First-principles data

With HSE06 hybrid DFT, we obtain for wurtzite BeO a theoretical minimum direct energy gap of 9.517 eV. In experiments on it, the band gap is 10.6 eV. Calculations on TaWNbRu (space group F-43m) with AM05 yield a density of states within about 0.2 eV of the Fermi energy of 0.508 states/eV per atom and a Fermi velocity averaged over the Fermi surface of 3.340 10⁵ m/s.